formula, system, functional, remark, result
O vacancy decorated with 2 H atoms near the amorphous HfO2/amorphous In3GaZn2O8 interface, 0.5 Å into the amorphous In3GaZn2O8 from interface 2, DFT (r2SCAN), one site in one model; not checked against measurements, "−ΔE for the capture of 2 free H atoms, with q = 0 before and after capture 4.62 eV"
"Ti-doped layered hexagonal Al0.67Sc0.33N with charge-compensating cation vacancies (Ti on 18.8%, vacancies on 6.25% of cation sites), layers held flat", "stress-free, one quasi-random Al20Sc16Ti9N48 cell", r2SCAN+rVV10, -, CN_eff(N) 4.2; mean bond distance of N to its bonded neighbours 2.016 Å